Calculated properties

rev-vdW-DF2 gives the Si-terminated C54 TiSi2(111) slab with Al substituted at one Si site 0.6 Å below the surface (indexed with a < b < c) (remark: this method missed its lab check on pure metals; the clean surface is partly reconstructed) a substitutional energy of Al at the Si site (μ_Al and μ_Si from the pure solids) of 0.35 eV and an energy of the impurity at this site relative to the same kind of site 4.4 Å deep (negative means more stable here) of 0.05 eV.
PBEsol on r2SCAN geometries gives Mo on Ti's site in amorphous Ti35Al15N50 (mean over sites) (remark: not checked against measurements; a learned potential made the glass) a substitution energy relative to bulk Mo and bulk Ti of 2.33 eV.